{"formula": "Ge(100)-(2×1), with one H on each dimer atom", "case": "surface Ge atom (bonded to 3 Ge, and to Ga of the adsorbate; 0.1 Å above the adsorbate-free surface's top heavy atom) beside the adsorbed product of the step Ge-H* + GaMe3 → Ge-GaMe2* + CH4, coverage 0.78 per nm²", "xc": "PBEsol ΔSCF on r2SCAN+rVV10 geometries", "remark": "its lab check passed, but had no case like this; a 3p hole stands in for the 3d one; the product may have lower forms", "core-level Ge 3d5/2 binding energy (from the vacuum level of the adsorbate-free surface, calibrated to one measured line) [eV]": 33.54, "core-level Ge 3d5/2 binding-energy shift (relative to the substrate's own line) [eV]": -0.17}